Simulation summary

r2SCAN run on MoGeSi in No. 62 finished: total magnetic moment per atom = 0.00 μ_B/atom